Computed values

With r2SCAN, with HSE06's ε∞, we obtain for Mn2MgCaO4 (space group Pmn21) a highest Γ-point phonon frequency including LO–TO splitting of 633 cm-1.
Calculations on SiS2 (space group I41/acd) with HSE06 yield a calculated band-gap energy of 3.50 eV.